First-principles data

| Crystal | System | Functional | Remark | Result |
|---|---|---|---|---|
| clean In<sub>2</sub>O<sub>3</sub>(111) (bixbyite, space group Ia-3) | surface In atom (bonded to 5 O, and to Cl of the adsorbate; 0.9 Å below the adsorbate-free surface's top heavy atom; one of 2 alike) beside reacted Cl2 (split into Cl (on O) and Cl (on In)), coverage 0.56 per nm² | HSE06 ΔSCF on r²SCAN+rVV10 geometries | its lab check passed, but had no case like this; other products may be lower | core-level In 3d5/2 binding-energy shift (relative to the substrate's own line) 0.23 eV |
| clean C54-TiSi<sub>2</sub>(001) | In atom (bonded to Si of the surface) of reacted InCl3 (split into In (on Si) and 3 × Cl (on Ti)), coverage 0.64 per nm² | r²SCAN ΔSCF on r²SCAN+rVV10 geometries | not checked against measurements; the thin slab distorts; the surface is metastable, as it has a lower form; other products may be lower | core-level In 3d5/2 binding-energy shift (relative to In bonded to 3 Cl in gaseous InCl3, after adding the adsorbate-free surface's work function) -5.00 eV; initial-state part of the In 3d5/2 shift (relative to In bonded to 3 Cl in gaseous InCl3, after adding the adsorbate-free surface's work function) -2.41 eV; final-state (screening) part of the In 3d5/2 shift (relative to In bonded to 3 Cl in gaseous InCl3, after adding the adsorbate-free surface's work function) -2.59 eV |
| pristine In<sub>0.5</sub>Ga<sub>0.5</sub>As(110) | surface In atom (bonded to 3 As, and to F of the adsorbate; 0.5 Å below the adsorbate-free surface's top heavy atom) beside reacted SF6 (split into F3S (with no bond to the surface), F (on In), F (on As) and F (on Ga)), coverage 0.69 per nm² | HSE06 ΔSCF on r²SCAN+rVV10 geometries | its lab check passed, but had no case like this; the alloy is an ordered stand-in; other products may be lower | core-level In 3d5/2 binding-energy shift (relative to the substrate's own line) 0.37 eV |
| SiO<sub>2</sub>(101) (α-cristobalite, single SiOH: 4.9 nm⁻²) | In atom (bonded to 2 C and O, and to O of the surface) of intact adsorbed InMe2(OiPr), coverage 0.61 per nm² | r²SCAN ΔSCF on r²SCAN+rVV10 geometries | not checked against measurements; at best metastable, as a reacted form is lower | core-level In 3d5/2 binding-energy shift (relative to In bonded to O and 2 C in gaseous InMe2(OiPr)) -0.11 eV; initial-state part of the In 3d5/2 shift (relative to In bonded to O and 2 C in gaseous InMe2(OiPr)) 0.53 eV; final-state (screening) part of the In 3d5/2 shift (relative to In bonded to O and 2 C in gaseous InMe2(OiPr)) -0.64 eV |
| amorphous InGaZnO4 with 6.9 OH per nm² | surface In atom (bonded to 5 O, and to O of the adsorbate; 1.2 Å below the adsorbate-free surface's top heavy atom) beside the adsorbed product of the step O-Sn(OMe)3* + H2O → O-Sn(OH)(OMe)2* + MeOH (earlier: Sn(OMe)4 monomer binds at O-H and loses OMe as MeOH), coverage 0.86 per nm² | PBEsol ΔSCF on r²SCAN+rVV10 geometries | its lab check passed, but had no case like this; one small patch, and a learned potential made the glass; the surface is metastable, as it has a lower form; the product may have lower forms | core-level In 3d5/2 binding-energy shift (relative to the substrate's own line) 0.51 eV |
| pristine InP(110) | surface In atom (bonded to 3 P, and to O of the adsorbate; 0.5 Å below the adsorbate-free surface's top heavy atom) beside intact adsorbed H2O2, coverage 0.68 per nm² | PBEsol ΔSCF on r²SCAN+rVV10 geometries | its lab check passed, but had no case like this; at best metastable, as a reacted form is lower | core-level In 3d5/2 binding-energy shift (relative to the substrate's own line) 0.13 eV |
| fluorinated monoclinic HfO2(-111), with 18.3 F per nm² | In atom (bonded to 2 C, and to F of the surface) of intact adsorbed InMe3, coverage 0.76 per nm² | PBEsol ΔSCF on r²SCAN+rVV10 geometries | not checked against measurements; the surface is metastable, as it has a lower form; partly dissociated, with a bond stretched by over 18%; at best metastable, as a reacted form is lower; a bond of the surface opens | core-level In 3d5/2 binding-energy shift (relative to In bonded to 3 C in gaseous InMe3) 1.54 eV |